DFT results

Crystal; Space group; Functional; Volume per atom [Å³/atom]
TiMoNbIr; F-43m, cubic; PBEsol; 15.3
Cu2HgSnTe4; I-42m; LDA; 28.4